Simulation summary

[RPBE] diffusion of the N vacancy along the Σ7 (21-30) twin boundary in WC-type TaN (remark: not checked against measurements): segregation energy from the same defect in bulk TaN (negative if bound) = -2.64 eV